CHC(a) → CH(a) + C(a) on the copper (111) surface was studied in rev-vdW-DF2 (remark: this method missed its lab check; the saddle has no imaginary mode on a rigid slab), where its energy barrier for the surface reaction from the adsorbed initial state equals 2.77 eV. A freestanding 1.07 nm (0001) film of Ru (elemental ruthenium) in P6_3/mmc (5 atomic layers, 300 K, current along [11-20]) was studied in RPBE on rescaled r2SCAN geometries (remark: not checked against measurements), where its conductance per unit width in the ballistic limit equals 24.2 G₀/nm, its area-normalized ballistic conductance equals 1.74 ×10¹⁵ S/m², its specific ballistic conductance (G/A) divided by its bulk value equals 1.21 and its σ/σ_bulk (same constant τ) equals 1.02. Within harmonic transition-state theory on RPBE//rev-vdW-DF2, the reaction Ni(CH2CHCH2)(Cp)* → Ni(cyclo[CCHCHCHCH])(CH2CHCH2)* + H* on Al/Ni-terminated NiAl(110) precovered with 0.6 Ni(Cp) per nm² (1.64 nm² cell) (remark: DFT didn't follow the whole path) is found to have a log10 of the backward rate constant in site⁻¹ s⁻¹ at 300 °C and unit coverages of 2.1 and a log10 of the unblocked reaction probability per gas-surface encounter at 300 °C (no blocking by the layer) of -18.3. Within r²SCAN, an In atom (bonded to 6 O; 3.96 Å from the defect) at interstitial H (charge +1; as a hydroxyl; nearest metals In at 2.6 Å, Zn at 2.6 Å, In at 2.7 Å, In at 3.1 Å and In at 3.2 Å) in amorphous indium-zinc oxide (2:1 In:Zn) (remark: such values missed their lab check, which had only other elements; a learned potential made the glass; includes a lasting rearrangement of the glass) is found to have a ¹¹⁵In NQCC (C_Q) of -240 MHz and an EFG asymmetry parameter η of 0.85. a neutral Be atom interacting with a neutral Cd atom in vacuum (lowest electronic state found, head-on collision, by centre-of-mass energy) was studied in scalar-relativistic r2SCAN (remark: not checked against measurements), where its r_min(E = 1 eV) equals 1.993 Å, its r_min(E = 3 eV) equals 1.713 Å, its r_min(E = 10 eV) equals 1.359 Å, its r_min(E = 30 eV) equals 1.062 Å, its r_min(E = 100 eV) equals 0.791 Å and its r_min(E = 300 eV) equals 0.568 Å. Within PBEsol on r2SCAN+rVV10 geometries, a wurtzite Al0.67Sc0.33N(0001) capacitor with short-circuited Pt(111) electrodes (8 cation planes thick, ordered alloy with zigzag chains of the rarer cation, fcc Pt strained to fit the film, single domain, with 1 N added for each outermost cation at its top interface, polarized toward the top interface) (remark: not checked against measurements; includes any change in the interface's reconstruction) is found to have a formation energy with respect to the stoichiometric interface and N2 at 0 K, without corrections of 0.59 eV per N added. Within rev-vdW-DF2//r2SCAN+rVV10, the reaction N-H* + HfCl4 → N-HfCl3* + HCl (first ligand exchange) on TiN(111), with a full layer of NH in the places of the next N (0.93 nm² cell) (remark: r2SCAN+rVV10 missed its lab check on barriers) is found to have a forward reaction barrier from the adsorbed state of 0.37 eV, an apparent barrier referenced to separated reactants of -0.95 eV, an activation energy of the reverse reaction starting from the adsorbed products of 0.50 eV and an energetic span of the reaction path, desorption included (largest rise from any state to a later one) of 0.40 eV. Within CCSD(T)//ωB97X-D3(BJ), the gas-phase dissociative ionization e⁻ + InMe2(OiPr) → InMe(OiPr) + CH3⁺ + 2 e⁻ (remark: not checked against measurements) is found to have a 0 K thermochemical limit for the reaction of 12.47 eV. B2 RhZn (r2SCAN structure) was studied in HSE06, where its ρλ at constant λ equals 7.33 ×10⁻¹⁶ Ω m². Within r2SCAN+rVV10, a polar o-phase (Pca21) Hf0.5Zr0.5O2 (001) film with 2 layers of metal ions and vacuum on both sides (polar axis c, Hf and Zr in alternate planes, with 2 H2O taken up on each face and 1 × (H⁺ taken off on the positive face and H⁺ added on the negative face) per 26 Å² cell) (remark: not checked against measurements) is found to have a polar displacement at the film center normalized to the bulk value (along the bulk polar direction) of 111 %, a mid-film cation–anion polar displacement (in-plane magnitude) of 0.028 Å and a polar displacement of cations relative to anions at the film center, toward the positive surface of 0.321 Å. Within r2SCAN ΔSCF on r2SCAN+rVV10 geometries, a surface Zn atom (bonded to 3 O, and to N of the adsorbate; 1.1 Å below the adsorbate-free surface's top heavy atom) beside the adsorbed product of the step O-H* + Hf(NMe2)4 → O-Hf(NMe2)3* + HNMe2 on hydroxylated (0001) slab of wurtzite ZnO (bridging OH: 5.6 nm⁻²) (coverage 0.92 per nm²) (remark: its lab check passed, but had no case like this; the slab has an unscreened polarization field; the slab's own field lowers the top's lines by roughly 0.2 eV against the substrate's; its calibration, in a metal, may not carry over; the product may have lower forms) is found to have a Zn 2p3/2 binding energy (referenced to the vacuum level of the adsorbate-free surface, calibrated to one measured line) of 1024.24 eV. a TiO2/SiO2 superlattice (rutile phase, (110) stacking) (3 and 1 cation planes in turn, stress-free, space group Pmmm, the ideal rutile cell's axes a ≤ b) was studied in LDA (remark: the same calculation in PBEsol on the r2SCAN+rVV10 structure missed its lab check; functionals give different space groups), where its a-axis high-frequency permittivity ε∞ equals 6.36, its high-frequency relative permittivity ε∞ in the b direction equals 6.36 and its ε∞ along c equals 7.71.